r2SCAN ΔSCF on r2SCAN+rVV10 geometries predicts that a surface Hf atom (bonded to 5 F and O, and to N of the adsorbate; 0.1 Å below the adsorbate-free surface's top heavy atom) beside intact adsorbed SiMe3(NMe2) on monoclinic HfO2(-111) fluorinated to 18.3 F atoms/nm² (adsorbate coverage of 0.76 per nm²) (remark: its lab check passed, but had no case like this; the surface is metastable, as it has a lower form; its calibration, in a metal, may not carry over; a bond of the surface opens; less sure for a transition metal in a compound) has a core-level Hf 4f7/2 binding energy (from the vacuum level of the adsorbate-free surface, calibrated to one measured line) of 24.97 eV.